{"compound": "In4GaTe3Se2", "space_group": "#160", "system": "(010)-oriented surface, 8.4 Å film", "method": "mBEEF", "remark": "doubtful: it includes the strain energy of another functional's geometry", "surface energy γ [J/m²]": 0.10}
{"compound": "CrIr2Ru3", "space_group": "#38", "method": "MACE-MPA-0 (machine-learned potential)", "Voigt–Reuss–Hill shear modulus [GPa]": 191.4, "VRH-averaged elastic modulus E [GPa]": 484.6, "Γ-point frequency of the computational cell's topmost phonon branch [1/cm]": 256.3, "excess enthalpy over a mechanical mixture of Amm2 CrRu5 and Amm2 CrIr5 [meV atom⁻¹]": -42.44, "ν (Hill average)": 0.266, "longitudinal sound speed in the polycrystalline material [km s⁻¹]": 6.368}
{"compound": "Al6P2AsSb3", "space_group": "#156", "system": "neutral Al-site vacancy (next to 3 P and 1 Sb), 48-atom cell, from the pure elements", "method": "DFT-r2SCAN", "remark": "doubtful", "defect formation energy [eV]": 3.81}
{"compound": "stannite Cu2ZnSnS4", "system": "Ru substituting for Sn, 1 in 4", "method": "r²SCAN0+SOC", "theoretical largest energy gap near the Fermi level [eV]": 1.934, "theoretical E_LUMO − E_HOMO [eV]": 1.934}